First-principles data

second transition state in the aqueous cleavage of the Si-N bond of Si(NHSiH3)2F-NHSiH3 (a silicon nitride cluster model) by HF with H3O⁺, 3 further explicit waters, etchant at 1 mol/L, its parts already together, associative path; at this point: H transfer by ωB97M-V/SMD//B3LYP-D4 -> Wiberg bond order between the central Si and the leaving N 0.54, IAO partial charge of the leaving nitrogen atom -0.95 e
IM2 in aqueous H3PO4/H3O⁺ cleavage of the Si–N bond of the silicon nitride model cluster Si(NHSiH3)(NH2)2–NH2, 3 further explicit waters, etchant at 1 mol/L, its parts already together, associative path; at this point: adduct by ωB97M-V/SMD//B3LYP-D4 -> Wiberg bond order between the central Si and the leaving N 0.45, q_IAO(central Si) 1.73 e, IAO partial charge of the leaving nitrogen atom -0.75 e, Si-O Wiberg bond order (new bond) 0.60
the second transition state in the aqueous cleavage of the Si-N bond of Si(NH2)F2-NHSiH3 (a cluster model of silicon nitride) by H2F3⁻, 3 further explicit waters, etchant at 1 mol/L, associative path; at this point: 3 H transfers by ωB97M-V/SMD//B3LYP-D4 -> Wiberg bond order between the central Si and the leaving N 0.73, q_IAO(central Si) 1.91 e, IAO partial charge of the leaving nitrogen atom -1.18 e
third saddle point along the aqueous F⁻-mediated Si-N bond breaking of SiF3-NHSiH3 (cluster model for silicon nitride), 4 further explicit waters, etchant at 1 mol/L, associative path; at this point: 2 H transfers by ωB97M-V/SMD//B3LYP-D4 -> Wiberg bond order between the central Si and the leaving N 0.52, q_IAO(central Si) 1.95 e, IAO partial charge of the leaving nitrogen atom -1.07 e
second intermediate in the aqueous cleavage of the Si-N bond of SiF3-N(SiH3)2 (a cluster model of silicon nitride) by H2O2 (keeping its O-O bond), 3 further explicit waters, etchant at 1 mol/L, associative path; at this point: adduct by ωB97M-V/SMD//B3LYP-D4 -> Wiberg bond order between the central Si and the leaving N 0.73, q_IAO(central Si) 1.96 e, IAO partial charge of the leaving nitrogen atom -1.33 e, Si-O Wiberg bond order (new bond) 0.66
the second intermediate in the aqueous cleavage of the Si-N bond of SiF3-NHBH2 (a cluster model of SiBN) by water, 3 further explicit waters, in pure water, associative path; at this point: adduct by ωB97M-V/SMD//B3LYP-D4 -> Wiberg bond order between the central Si and the leaving N 0.33, q_IAO(central Si) 2.03 e, IAO partial charge of the leaving nitrogen atom -0.83 e, Si-O Wiberg bond order (new bond) 0.77
INT1 of neutral hydrolysis of the Si-N bond in the Si₃N₄ cluster model Si(NH2)2(OH)-NHSiH3 in water, 4 further explicit waters, in pure water, associative path; at this point: adduct by ωB97M-V/SMD//B3LYP-D4 -> Wiberg bond order between the central Si and the leaving N 0.74, q_IAO(central Si) 1.74 e, IAO partial charge of the leaving nitrogen atom -1.19 e
TS3 for Si–N cleavage in Si(NH2)2(OH)-NHSiH3 (Si3N4 cluster model) by HF2⁻ in water, 2 further explicit waters, etchant at 1 mol/L, associative path; at this point: H transfer by ωB97M-V/SMD//B3LYP-D4 -> Wiberg bond order between the central Si and the leaving N 0.48, q_IAO(central Si) 1.82 e, IAO partial charge of the leaving nitrogen atom -1.04 e
first transition state (TS1) for breaking the Si-N bond of the Si3N4 model cluster SiF3-NHSi(NH2)3 with HF in water, 3 further explicit waters, etchant at 1 mol/L, associative path; at this point: Si-F forms by ωB97M-V/SMD//B3LYP-D4 -> Wiberg bond order between the central Si and the leaving N 0.83, q_IAO(central Si) 2.07 e, IAO partial charge of the leaving nitrogen atom -1.23 e, Wiberg index of the developing Si···F bond 0.07
first transition state in the aqueous cleavage of the Si-N bond of Si(NH2)2-NH in the ring Si(NH2)2NH(SiH2NH)3 (a cluster model of silicon nitride) by F⁻, 3 further explicit waters, etchant at 1 mol/L, associative path; at this point: Si-F forms by ωB97M-V/SMD//B3LYP-D4 -> Wiberg bond order between the central Si and the leaving N 0.76, q_IAO(central Si) 1.73 e, IAO partial charge of the leaving nitrogen atom -1.18 e, Wiberg index of the developing Si···F bond 0.18
first intermediate (INT1) of NH3-promoted hydrolytic Si–N scission in the SiN_x model cluster Si(NHSiH3)(NH2)2-NHSiH3 in water, 3 further explicit waters, etchant at 1 mol/L, associative path; at this point: adduct by ωB97M-V/SMD//B3LYP-D4 -> Wiberg bond order between the central Si and the leaving N 0.73, q_IAO(central Si) 1.69 e, IAO partial charge of the leaving nitrogen atom -1.17 e, Si-O Wiberg bond order (new bond) 0.45
second TS of Si-N bond scission by the H2PO4⁻ ion in aqueous solution (Si(NHSiH3)2(NH2)-NH2 cluster model of silicon nitride), 3 further explicit waters, etchant at 1 mol/L, associative path; at this point: H transfer by ωB97M-V/SMD//B3LYP-D4 -> Wiberg bond order between the central Si and the leaving N 0.39, q_IAO(central Si) 1.72 e, IAO partial charge of the leaving nitrogen atom -0.77 e
first transition state (TS1) for breaking the Si-N bond of the Si3N4 model cluster Si(OH)3-NHSiH3 with HF in water, 1 further explicit water, etchant at 1 mol/L, associative path; at this point: Si-F forms by ωB97M-V/SMD//B3LYP-D4 -> Wiberg bond order between the central Si and the leaving N 0.52, q_IAO(central Si) 1.91 e, IAO partial charge of the leaving nitrogen atom -0.96 e, Wiberg index of the developing Si···F bond 0.17
second reaction intermediate of Si–N bond cleavage by H2O, assisted by H3PO4, in the SiF3-NHSi(NH2)3 cluster model of silicon nitride in water, 3 further explicit waters, etchant at 1 mol/L, associative path; at this point: adduct by ωB97M-V/SMD//B3LYP-D4 -> Wiberg bond order between the central Si and the leaving N 0.70, q_IAO(central Si) 1.97 e, IAO partial charge of the leaving nitrogen atom -1.19 e, Si-O Wiberg bond order (new bond) 0.69
fourth transition state in the aqueous cleavage of the Si-N bond of SiF3-N(SiH3)2 (a cluster model of silicon nitride) by F⁻, 1 further explicit water, etchant at 1 mol/L, associative path; at this point: Si-N breaks by ωB97M-V/SMD//B3LYP-D4 -> Wiberg bond order between the central Si and the leaving N 0.15, q_IAO(central Si) 2.00 e, IAO partial charge of the leaving nitrogen atom -1.14 e
first transition state (TS1) for breaking the Si-N bond of the Si3N4 model cluster SiF3-NHSiH3 with HF in water, 4 further explicit waters, etchant at 1 mol/L, associative path; at this point: Si-F forms and H transfer by ωB97M-V/SMD//B3LYP-D4 -> Wiberg bond order between the central Si and the leaving N 0.85, q_IAO(central Si) 2.04 e, IAO partial charge of the leaving nitrogen atom -1.21 e, Wiberg index of the developing Si···F bond 0.13